compound & theory & remark & h_W above the outer atomic plane (q = 0) [Å] & Bader charge on W (q = 0) [e] & d(W–Te) to the nearest neighbour at q = -1 [Å] & h_W above the outer atomic plane (q = -1) [Å] & Bader charge on W (q = -1) [e] \\
\hline
free-standing 2H-MoTe₂ monolayer with an adsorbed W atom & HSE06 hybrid DFT & the same atoms are lower as another defect; such sites, shapes and spins missed their lab check & 1.70 & 0.28 & 2.70 & 1.61 & 0.25 \\